First-principles data

At the PBE level, CdZn5S5Se (P3m1) (+2% biaxial strain in the (11-20) plane, other dimensions held) shows an average nearest-neighbor distance ⟨dNN⟩ of 2.413 Å, a shortest Se–X distance (X in the first shell) of 2.470 Å and a distance from selenium to the furthest atom in its first coordination sphere of 2.518 Å.

According to PBE, Ag3Cu3Al2 (Pm) (on the lattice of Ag3Cu3Sn2) has an average nearest-neighbor distance ⟨dNN⟩ of 2.717 Å and a mean Al-site bond distance (CN = 12) of 2.881 Å.